First-principles data

amorphous SiO2 with 4.1×10¹⁴ OH/cm², reaction O-[C4H12NSi]* + Ta(NMe2)5 → O-Ta(NMe2)4* + [C4H12NSi]NMe2 (Ta(NMe2)5 = pentakis(dimethylamido)tantalum) at a full inhibitor layer of bis(dimethylamino)dimethylsilane (bound by SiMe2(NMe2)2 + H* → SiC4H12N* + C2H7N; 2.1 per nm²), less one molecule per cell,, 1.45 nm² supercell, gas pressure 10 Pa by transition-state theory on r2SCAN+rVV10 (remark: not checked against measurements; from a constrained structure, not a true saddle; one patch of a glass that a learned potential made; the reference layer relaxed to a lower form; the slab has a lower form; with estimated vibrations) -> log10 of the first-order pre-exponential factor for reaction of the adsorbed species in s⁻¹ at 250 °C 14.4, lg(k/s⁻¹) for the reaction starting from the adsorbed state, 250 °C -2.7
bare (0001) face of cobalt, reaction Hf(NMe2)4 → Hf(NMe2)3* + NMe2* (Hf(NMe2)4 = tetrakis(dimethylamido)hafnium) at a full inhibitor layer of acetylacetone (enol) (bound by Hacac → C5H7O2* + ½ H2; 2.7 per nm²), less one molecule per cell,, 1.47 nm² supercell, gas pressure 10 Pa by transition-state theory on r2SCAN+rVV10 (remark: not checked against measurements; an unconfirmed saddle; the inhibitors move aside, over an unknown barrier; with estimated vibrations) -> log10 of the first-order pre-exponential factor for reaction of the adsorbed species in s⁻¹ at 250 °C 13.1, lg(k/s⁻¹) for the reaction starting from the adsorbed state, 250 °C 10.0
bare (0001) face of ruthenium, reaction AcOH → C2H3O2* + H* (by C-H scission; AcOH = acetic acid), 1.01 nm² supercell, gas pressure 10 Pa by transition-state theory on r2SCAN+rVV10 (remark: this method missed its lab check on sticking probabilities) -> log10 of the first-order pre-exponential factor for reaction of the adsorbed species in s⁻¹ at 250 °C 11.2, lg(k/s⁻¹) for the reaction starting from the adsorbed state, 250 °C 8.8
bare (110) face of tungsten, reaction C7H5O* + H2 → benzaldehyde + H* at a full inhibitor layer of benzaldehyde (bound by benzaldehyde → C7H5O* + ½ H2; 2.0 per nm²), 1.48 nm² supercell, gas pressure 10 Pa by transition-state theory on r2SCAN+rVV10 (remark: this method missed its lab check on layers' densities and losses; a lower path may exist; with estimated vibrations) -> log10 of the first-order pre-exponential factor for reaction of the adsorbed species in s⁻¹ at 250 °C 10.9, lg(k/s⁻¹) for the reaction starting from the adsorbed state, 250 °C 5.3
amorphous HfO2 with 6.7×10¹⁴ OH/cm², reaction PH2(tBu) → PH(tBu)* + H* (PH2(tBu) = (tert-butyl)phosphine), 1.19 nm² supercell, gas pressure 10 Pa by transition-state theory on r2SCAN+rVV10 (remark: this method missed its lab check on sticking probabilities; from a constrained structure, not a true saddle; one patch of a glass that a learned potential made; with estimated vibrations) -> log10 of the first-order pre-exponential factor for reaction of the adsorbed species in s⁻¹ at 250 °C 12.2, lg(k/s⁻¹) for the reaction starting from the adsorbed state, 250 °C -5.8
bare (110) face of molybdenum, reaction AlEt3 → AlEt2* + Et* (AlEt3 = triethylaluminium) at a full inhibitor layer of (dimethylamino)trimethylsilane (bound by SiMe3(NMe2) → SiC5H14N* + ½ H2; 2.0 per nm²), less one molecule per cell,, 1.54 nm² supercell, gas pressure 10 Pa by transition-state theory on r2SCAN+rVV10 (remark: not checked against measurements; with estimated vibrations) -> log10 of the first-order pre-exponential factor for reaction of the adsorbed species in s⁻¹ at 250 °C 13.0, lg(k/s⁻¹) for the reaction starting from the adsorbed state, 250 °C 9.6
amorphous Si3N4 with 4.3 NH2 and 4.3 NH per nm², reaction N-H* + Hf(MeCp)2Me2 → N-Hf(MeCp)Me2* + MeCpH (Hf(MeCp)2Me2 = dimethylbis(methylcyclopentadienyl)hafnium), 2.33 nm² cell, gas at 10 Pa by transition-state theory on r2SCAN+rVV10 (remark: this method missed its lab check on sticking probabilities; its edge-sharing tetrahedra may be unusually reactive; one patch of a glass that a learned potential made; the slab has a lower form; with estimated vibrations) -> log10 of the first-order pre-exponential factor for reaction of the adsorbed species in s⁻¹ at 250 °C 10.8, lg(k/s⁻¹) for the reaction starting from the adsorbed state, 250 °C -6.8
amorphous Al2O3 with 7.2 OH per nm², reaction O-H* + Si3H8 → O-SiH2(SiH3)* + SiH4, 1.11 nm² cell, gas at 10 Pa by transition-state theory on r2SCAN+rVV10 (remark: this method missed its lab check on sticking probabilities; a higher saddle may lie on the way; includes a surface proton's move; one patch of a glass that a learned potential made; other bonds change too; the slab has a lower form; with estimated vibrations) -> log10 of the first-order pre-exponential factor for reaction of the adsorbed species in s⁻¹ at 250 °C 11.6, lg(k/s⁻¹) for the reaction starting from the adsorbed state, 250 °C 1.8
model native oxide of W: a-WO3, 4.1 OH nm⁻², reaction O-H* + Hf(NMe2)4 → O-Hf(NMe2)3* + HNMe2 (Hf(NMe2)4 = tetrakis(dimethylamido)hafnium) at a full inhibitor layer of bis(dimethylamino)dimethylsilane (bound by SiMe2(NMe2)2 + 2 H* → SiC4H13N* + C2H7N; 2.0 per nm²), less one molecule per cell,, 1.46 nm² supercell, gas pressure 10 Pa by transition-state theory on r2SCAN+rVV10 (remark: not checked against measurements; from a constrained structure, not a true saddle; one patch of a glass that a learned potential made; the true top may be higher; with estimated vibrations) -> log10 of the first-order pre-exponential factor for reaction of the adsorbed species in s⁻¹ at 250 °C 9.9, lg(k/s⁻¹) for the reaction starting from the adsorbed state, 250 °C 1.5
bare cubic TaN(100), distorted, reaction BuPO3H2 → O2P(OH)Bu* + H* (by O-H scission, on the surface's metal atoms; BuPO3H2 = butylphosphonic acid), 1.54 nm² supercell, gas pressure 10 Pa by transition-state theory on r2SCAN+rVV10 (remark: this method missed its lab check on sticking probabilities; a structure isn't fully relaxed; the adsorbed molecule has all but reacted; the ideal slab's distortion is peculiar to this cell; with estimated vibrations) -> log10 of the first-order pre-exponential factor for reaction of the adsorbed species in s⁻¹ at 250 °C 13.7, lg(k/s⁻¹) for the reaction starting from the adsorbed state, 250 °C 5.4
Cu2O(100) with 5.6×10¹⁴ cm⁻² bridging OH (copper native oxide model), reaction O-[C4H12NSi]* + MoCl5 → O-MoCl4* + [C4H12NSi]Cl at a full inhibitor layer of bis(dimethylamino)dimethylsilane (bound by SiMe2(NMe2)2 + H* → SiC4H12N* + C2H7N; 1.4 per nm²), 1.43 nm² supercell, gas pressure 10 Pa by transition-state theory on r2SCAN+rVV10 (remark: not checked against measurements; with estimated vibrations) -> log10 of the first-order pre-exponential factor for reaction of the adsorbed species in s⁻¹ at 400 °C 13.5, lg(k/s⁻¹) for the reaction starting from the adsorbed state, 400 °C -1.9
bare (111) face of platinum, reaction Ru(tmm)(CO)3 → C7H5O3Ru* + H* (by C-H scission; Ru(tmm)(CO)3 = tricarbonyl(trimethylenemethane)ruthenium) at a full inhibitor layer of butanethiol (bound by BuSH → C4H9S* + ½ H2; 5.4 per nm²), 1.67 nm² supercell, gas pressure 10 Pa by transition-state theory on r2SCAN+rVV10 (remark: not checked against measurements; a surface atom is drawn up, over an unknown barrier; from a constrained structure, not a true saddle; with estimated vibrations) -> log10 of the first-order pre-exponential factor for reaction of the adsorbed species in s⁻¹ at 250 °C 11.8, lg(k/s⁻¹) for the reaction starting from the adsorbed state, 250 °C -28.5